Calculated properties

Formula & Case & Method & Remark & van der Waals gap (distance between facing atomic planes) [Å] \\
\hline
AcBbA BcCaB-stacked α-In$_{2}$Se$_{3}$ bilayer with the fourfold-coordinated sides facing inward & P = 1 GPa along the layer normal, ABC notation starting at the bottom, uppercase for anion sites & rev-vdW-DF2 & not checked against measurements; a layer's own planes slip at some shifts, so it may keep its form only by symmetry; sensitive to the choice of valence shells & 2.850 \\